{"formula": "hydroxylated monoclinic HfO2(-111), with 2.3 terminal OH and 2.3 bridging OH per nm²", "case": "Ru atom (in a molecule with no bond to the surface; bonded to 10 C) of intact adsorbed Ru(EtCp)2, coverage 0.76 per nm²", "xc": "r2SCAN ΔSCF on r2SCAN+rVV10 geometries", "remark": "its lab check passed, but had no case like this; its calibration, in a metal, may not carry over; less sure for a transition metal in a compound", "BE(Ru 3d5/2) relative to E_vac of the surface prior to adsorption (single-line experimental calibration) [eV]": 285.20}